Computed values

[r2SCAN on HSE06 geometries] monoclinic zirconium oxide (P2_1/c, No. 14), nearest-neighbor Ca_Zr–Ta_Zr pair, charge -2, spin 1/2, about C1 symmetry, nucleus: O with 1 Ta at 2.03 Å and 2 Zr at 2.08 to 2.14 Å, 2.03 Å from the atom with the most spin: ¹⁷O nuclear quadrupole coupling e²Qq/h = -1.54 MHz, ∫(ρ↑ − ρ↓) dV over the atom's Voronoi cell = 0.032 electrons
[r2SCAN on HSE06 geometries] HfO2 (Pca21), N on O's site next to interstitial H, charge +1, spin 1/2, on the O site with 3 Hf at a mean 2.10 Å, about C1 symmetry, nucleus: O with 3 Hf at 2.05 to 2.14 Å, 2.88 Å from the atom with the most spin (remark: this charge is never the stable one; the electron may be partly the host's own): ¹⁷O nuclear quadrupole coupling e²Qq/h = 1.19 MHz, ∫(ρ↑ − ρ↓) dV over the atom's Voronoi cell = 0.029 electrons
[HSE] cubic magnesium monoxide (Fm-3m, No. 225), nearest-neighbor F_O–F_O pair, charge +1, spin 1/2, about D2h symmetry, nucleus: O with 6 Mg at 2.09 to 2.14 Å, 2.09 Å from the atom with the most spin, mean of 4 alike (remark: this charge is never the stable one; the sign means little, as η is near 1): ¹⁷O nuclear quadrupole coupling e²Qq/h = -0.27 MHz, asymmetry of the EFG tensor = 0.90
[DD-PBE0 on HSE06 geometries] HfZrO4 (Pc), Al on Zr's site next to W on Hf's site, polar orthorhombic phase, Hf and Zr in alternate (001) planes, charge -1, spin 1, about C1 symmetry, nucleus: O with 1 W at 2.10 Å, 2 Zr at 2.15 to 2.27 Å and 1 Hf at 2.25 Å, 2.1 Å from the atom with the most spin (remark: the sign means little, as η is near 1): ¹⁷O nuclear quadrupole coupling e²Qq/h = 1.47 MHz
[r2SCAN on HSE06 geometries] wurtzite ZnO (P63mc), Ag on Zn's site next to a vacancy of O, charge +2, spin 1/2, about Cs symmetry, nucleus: O with 4 Zn at 1.90 to 2.08 Å, 3.02 Å from the atom with the most spin: ¹⁷O nuclear quadrupole coupling e²Qq/h = -0.84 MHz, ∫(ρ↑ − ρ↓) dV over the atom's Voronoi cell = 0.015 electrons
[HSE] sapphire (aluminium oxide), nearest-neighbor Hf_Al–Hf_Al pair, charge 0, spin 1, about Ci symmetry, nucleus: O with 3 Al at 1.83 to 1.98 Å and 1 Hf at 2.08 Å, 2.08 Å from the atom with the most spin, mean of 2 alike (remark: the ground state is unsure; the sign means little, as η is near 1): ¹⁷O nuclear quadrupole coupling e²Qq/h = -2.03 MHz, asymmetry of the EFG tensor = 0.97
[r2SCAN on HSE06 geometries] C-type yttrium(III) oxide, nearest-neighbor Ge_Y–V_O pair, charge -2, spin 1/2, on the Y site with 6 O at a mean 2.28 Å, about C1 symmetry, nucleus: O with 3 Y at 2.15 to 2.23 Å, 3.29 Å from the atom with the most spin: ¹⁷O nuclear quadrupole coupling e²Qq/h = -0.83 MHz, ∫(ρ↑ − ρ↓) dV over the atom's Voronoi cell = 0.039 electrons